Calculated properties

Within DFT-r2SCAN, the (0001) surface of Zr4Zn3 (P6/mmm) is found to have a surface energy γ of 1.75 J/m2.
Within r2SCAN+rVV10, the (310) surface of CdZn3S4 (P-43m) is found to have a surface energy γ of 0.86 J/m2.
Within DFT-r2SCAN, the (0001) surface of ScMg2Au3 (P-3m1) is found to have a surface energy γ of 1.04 J/m2.
The (110) surface of Y11Pd4Cd9 (Cmmm) was studied in DFT-r2SCAN, where its surface energy γ equals 1.15 J/m2.
The (011) surface of BaSrAuGe3 (Fmmm) was studied in DFT-r2SCAN, where its surface energy γ equals 0.77 J/m2.
Within DFT-r2SCAN, the (1-20) surface of Ba17CdCr12S36 (P1) is found to have a surface energy γ of 0.59 J/m2.
Within DFT-r2SCAN, the (110) surface of Hf2Ni2Pd (I4/mmm) (nonmagnetic calculation) is found to have a surface energy γ of 1.75 J/m2.
The (010) surface of Ta3AlC (Cmcm) was studied in DFT-r2SCAN, where its surface energy γ equals 2.61 J/m2.
Within r2SCAN+rVV10, the (001) surface of PbBiSe2F (P4/nmm) is found to have a surface energy γ of 0.29 J/m2.
The (201) surface of Ca8Mg8(AsO4)7(PO4)F8 (C2) was studied in DFT-r2SCAN (remark: perhaps lowered by a distortion), where its surface energy γ equals 0.80 J/m2.
Within DFT-r2SCAN, the (310) surface of ordered Cd0.2Zn0.8O (Cmc2_1) is found to have a surface energy γ of 1.08 J/m2.
The (101) surface of AgCu2AsSe4 (I-42m) was studied in r2SCAN+rVV10, where its surface energy γ equals 0.47 J/m2.
The (210) surface of ZrNiAu (Pnma) (nonmagnetic calculation) was studied in DFT-r2SCAN, where its surface energy γ equals 1.55 J/m2.
Within r2SCAN+rVV10, the (301) surface of Mo8ClF47 (I4mm) is found to have a surface energy γ of 0.04 J/m2.
The (010) surface of HfWRe (Imma) was studied in DFT-r2SCAN, where its surface energy γ equals 3.23 J/m2.
The (010) surface of Li2HgSiSe4 (Pmn2_1) was studied in r2SCAN+rVV10, where its surface energy γ equals 0.31 J/m2.